DFT results

## Zr7TaAu2C4As2 [Cm], close pair
DFT-r2SCAN results
remark: doubtful
pair interaction energy (negative = attractive): -0.001 eV

## Hf9In2Ga25 [Imm2], middle pair
MACE-MPA-0 (machine-learned potential) results
pair interaction energy (negative = attractive): -0.056 eV

## K6Pt3Ge2C16N18 [C2/m], middle pair
DFT-PBEsol results
pair interaction energy (negative = attractive): -2.967 eV

## Zr10Mo10B2C13 [P-1], close pair
DFT-r2SCAN results
remark: doubtful: the cells may differ in a second way, such as a distortion that only some of them made, so their differences needn't come from the stated change
pair interaction energy (negative = attractive): -0.005 eV